Simulation summary

[r²SCAN+rVV10] wurtzite Al₀.₈₃Sc₀.₁₇N doped with 2.08% Gd on the cation sites, unstressed, one Al₃₉Sc₈GdN₄₈ SQS, uniform polarity inversion across the flat-layer hexagonal state (remark: not checked against measurements): polarization switching barrier = 157.1 meV per formula unit, energy difference between the reversed and initial states at fixed dopant positions = 1.7 meV per formula unit